Computed values

Ga5AlN6 in Cm, +2.4% biaxial strain in the (010) plane | HSE06@PBE | calculated smallest direct gap 2.914 eV
ordered NaCl0.6Br0.4 in Immm, No. 71 | optB88-vdW | hole conductivity effective mass (directional harmonic mean) 1.329 m_0